crystal; system; functional; volume [Å³ per atom]
B2 CoAl; under an applied pressure of 5 GPa; PET-MAD-S 1.6 (machine-learned potential); 10.9